First-principles data

- Hf2Se3 (C2/m): r²SCAN mean distance d_avg of the 4 nearest atoms from the Se site 2.683 Å